MS-B86bl gives rhombohedral RbIn₂TiCl₆ (space group R3) (biaxially strained by -0.75% in the (0001) plane) a net moment of 0.10 μB/atom.

DFT (r2SCAN) gives triclinic SrAg₂SnS₃Se (space group P1) a calculated band gap of 0.50 eV.

MACE-MPA-0 (machine-learned potential) predicts that cubic UFe₂In (space group Fm-3m) (remark: without LO-TO splitting) has a top optical phonon of 179 cm-1.

WC gives CaNi2Al (space group P4/mmm) (remark: doubtful) a mean Fermi velocity of 3.942 10⁵ m/s.

DFT (PBEsol) predicts that tetragonal NaBaCdSb (space group P4/nmm) has an elastic constant C44 of 8.00 GPa, a Poisson's ratio (Hill average) of 0.371, a longitudinal speed of sound in a polycrystal of 2.545 km/s, a transverse speed of sound in a polycrystal of 1.152 km/s and an elastic Debye temperature of 122.7 K.

hybrid DFT (HSE06) gives orthorhombic Cs₂YbBrCl₃ (space group Cmcm) (remark: doubtful: two programs disagree under PBEsol; 4f levels left out) a calculated band gap of 5.92 eV.

DFT (r2SCAN) gives trigonal Y₃AgCd₂ (space group P-3m1) a volume of 25.3 Å³/atom.

SevenNet-0 (machine-learned potential) predicts that Ni (biaxially strained by +1.5% in the (110) plane) has an energy relative to the unstrained cell of 5.639 meV/atom and a mean in-plane stress, positive in tension of 5.537 GPa.

rev-vdW-DF2 gives VSn2Pt2Te10 (space group P-3m1) a volume of 27.8 Å³/atom.

DFT (PBEsol) predicts that rhombohedral Y₃TiO₆ (space group R3) has a volume of 13.1 Å³/atom.

HSE12 gives monoclinic LaYCo₂CSi₂ (space group Cm) a density of states within about 0.2 eV of the Fermi level of 0.371 states/eV per atom.

evGW@r2SCAN gives rhombohedral PbBi₂S₄ (space group R-3m) (biaxially strained by -2% in the (0001) plane) a calculated smallest direct gap of 1.365 eV.